{"formula": "monoclinic Cd₅ZnS₃Te₃", "sg": "No. 8", "xc": "mTASK", "harmonic average of the effective mass of holes over crystal directions [m_0]": 0.402}